Simulation summary

r2SCAN+rVV10 run on OH-terminated wurtzite ZnO(0001) with a bridging hydroxyl density of 5.6 nm⁻², reaction Mo(CO)6 → Mo(CO)5* + CO, 1.08 nm² of surface per supercell (remark: this method missed its lab check on barriers; the polar slab has an unscreened field) finished: ΔE‡ (from the adsorbed state) = 0.92 eV, TS energy relative to separated reactants = 0.33 eV